Crystal  Space group  Functional  Shear elastic modulus [GPa]  Tensile modulus [GPa]
wurtzite-derived BeCN2  -  r2SCAN meta-GGA  309  705
trigonal AlNiCoSi2  P3m1  r2SCAN meta-GGA  102  258
hexagonal ThGd2Si6  P6/mmm  r2SCAN meta-GGA  33  90
orthorhombic Ta2ZnS4  Pnnm  r2SCAN meta-GGA  51  132
GdS2  P21/c  r2SCAN meta-GGA  46  117
orthorhombic MnVB8  P2_12_12  GGA-PBE  245.9  560
hexagonal AuRbTe  P6_3/mmc  r2SCAN+rVV10  18  45
orthorhombic IrHfSi  Pnma  GGA-PBE  113.3  289